Computed values

amorphous-phase InGaZnO$_4$, 96 O atoms, defect-free, melt-quenched sample 5 by DFT-r2SCAN (remark: not checked against measurements; a learned potential made the glass) -> mean initial-state O 1s BE shift from the all-site mean for the 3 sites with 1 In, 2 Ga and 1 Zn nearest neighbours 0.24 eV, mean initial-state O 1s BE shift from the all-site mean for the 14 sites with 1 In, 1 Ga and 1 Zn nearest neighbours -0.24 eV, mean initial-state O 1s BE shift from the all-site mean for the 7 sites with 1 In, 1 Ga and 2 Zn nearest neighbours 0.05 eV, average initial-state O 1s binding energy shift of the 7 atoms bonded to 1 In and 3 Zn, relative to the average over all O atoms -0.13 eV